Computed values

formula & space group & theory & remark & result & observed \\
\hline
magnesium phosphide & Pn-3m, no. 224 & HSE06@PBE & - & theoretical smallest direct gap 1.917 eV & Mg3P2 (Ia-3): band gap 1.6 eV (approximate value) \\
Ag-Pd-Au-Sn compound Ag4PdAuSn2 & Pm, no. 6 & GGA-PBE & doubtful: it includes the strain energy of another functional's geometry & E_form -0.09 eV per atom & - \\